First-principles data

We ran GW (G0W0 from PBE) on calcium iodide (CaI₂) [Pnnm] and found that its theoretical band gap is 5.51 eV. As measured, CaI2 (P-3m1) has a band gap of 6.0 eV.
We ran HSE06@PBE on Cd₂ZnS₃ [Imm2] and found that its theoretical band gap is 2.32 eV.
When a sheet of GeInSbTe4 (on the lattice of GeBiSbTe4) is calculated with PBE+rVV10L (remark: doubtful), the ionization potential is 5.34 eV.
We ran rev-vdW-DF2 on ordered Hf₀.₇₅Zr₀.₂₅O₂ [Amm2] (biaxially strained by -1.5% in the (010) plane) and found that its theoretical smallest direct gap is 4.515 eV.
We ran PBE+D3(BJ) on SnGeO4 [Cmmm] (+1% biaxial strain in the (001) plane) (remark: without LO-TO splitting) and found that its highest zone-center phonon is 758 cm-1.
We ran GGA-PBEsol on ordered In₀.₂Ga₀.₈As [R3m] and found that its volume is 23.7 Å³/atom.
We ran r²SCAN on CoNiGeSi [Pmm2] and found that its density of states within about 0.2 eV of the Fermi level is 0.518 states/eV per atom and its mean Fermi velocity is 3.125 10⁵ m/s.
We ran GGA-PBEsol on ordered AgMg₀.₅Hg₀.₅AsS₃ [P1] (+0.75% [100] uniaxial strain) and found that its volume is 21.0 Å³/atom.
When Zn2STe [P3m1] (P3m1 order with 38% unlike pairs) is calculated with GGA-PBE, the energy relative to the P3m1 order with 25% unlike pairs is 2.400 meV/atom.
We ran GGA-PBE on W4S3Se5 [P3m1] (P3m1 order with 25% unlike pairs) (remark: doubtful: it includes the strain energy of another functional's geometry) and found that its energy relative to the P3m1 order with 30% unlike pairs is 3.745 meV/atom.
When wurtzite BeO [P63mc] is calculated with DFT-LDA, the theoretical smallest direct gap is 7.562 eV. When it is measured, the band gap is 10.59 eV (ground-state structure, not zinc-blende).
We ran GGA-PBEsol on lithium niobate (LiNbO₃) [P2₁/c] (+3% [010] uniaxial strain) and found that its longest distance from Li to its first shell of neighbours is 2.242 Å and its mean transverse strain is -1.178 %.
We ran PET-OMAD-S (machine-learned potential) on GaB₄As₅ [Imm2] (at p = 0.5 GPa) and found that its volume is 15.0 Å³/atom.
When a two-dimensional crystal of W₃S₄Se₂ is calculated with HSE (remark: doubtful), the electron affinity is 3.40 eV.
We ran HSE06@PBE on w-boron arsenide (biaxially strained by -2% in the (0001) plane) and found that its theoretical band gap is 1.82 eV. In experiments on unstrained BAs (zincblende, F-43m), the band gap is 1.82 eV.
When TiCu [P4/nmm] (-4.5% biaxial strain in the (001) plane, other dimensions held) is calculated with PET-MAD-S 1.6 (machine-learned potential) (remark: without LO-TO splitting), the highest zone-center phonon is 342 cm-1.